Computed values

Task: estimate the DFT (PBEsol) result for Fe$_4$Ni (110) in I4/m, no. 87 (film 13.3 angstroms in thickness).
Answer: work function 4.17 eV

Task: estimate the r2SCAN meta-GGA result for a (100) film of FeCo2Ni2 (about 11 Å thick (on the ordered crystal's own axes), with Cu for the outermost Co).
Answer: work function 4.76 eV

Task: estimate the r2SCAN meta-GGA result for the (110) surface of TiNi2Al in Fm-3m (4.2 Å film).
Answer: work function 4.33 eV

Task: estimate the DFT (PBEsol) result for LuScNi$_2$Sb$_2$ (11$\bar{2}$0) in R3m, no. 160 (film 6.5 angstroms in thickness).
Answer: work function 3.98 eV

Task: estimate the rev-vdW-DF2 result for a two-dimensional structure of CoNiAsI in P3m1, no. 156 (2-layer-thick film) (remark: doubtful).
Answer: work function 3.90 eV

Task: estimate the DFT (PBEsol) result for the (11-20) surface of ZrMoN2 in P-6m2 (8.8 Å film).
Answer: work function 3.84 eV

Q: What does DFT (PBEsol) give for a sheet of VSnS4?
A: The work function is 5.95 eV.

Task: estimate the DFT (PBE) result for the (10-10) surface of CuZn in R-3m (6.0 Å film).
Answer: work function 4.42 eV